Computed values

1. zinc-blende GeSi (space group F-43m), N on Ge's site, ordered model, neutral, 1 unpaired electron, N relaxed off the site: DFT-HSE06 (remark: from a small supercell, whose images affect the defect strongly) distance from N to Si (the 3 nearest Si among the neighbors of N and of its starting site) 1.84 Å, stretching force constant between N and Si (the 3 nearest Si among the neighbors of N and of its starting site) 8.3 eV/Å², distance from N to Si (the 4th nearest Si among the neighbors of N and of its starting site) 3.19 Å, stretching force constant between N and Si (the 4th nearest Si among the neighbors of N and of its starting site) -0.1 eV/Å²
2. β-Si₃N₄ (space group P6₃/m), N(6h) site: DFT-PBEsol distance from N to Si (the 3 nearest Si) 1.74 Å, stretching force constant between N and Si (the 3 nearest Si) 15.4 eV/Å²
3. diamond cubic Si, N_{Si}, charge state -1, N relaxed off-center: DFT-r2SCAN distance from N to Si (the 3 nearest Si among the neighbors of N and of its starting site) 1.82 Å, stretching force constant between N and Si (the 3 nearest Si among the neighbors of N and of its starting site) 9.5 eV/Å², distance from N to Si (the 4th nearest Si among the neighbors of N and of its starting site) 3.10 Å, stretching force constant between N and Si (the 4th nearest Si among the neighbors of N and of its starting site) 1.4 eV/Å²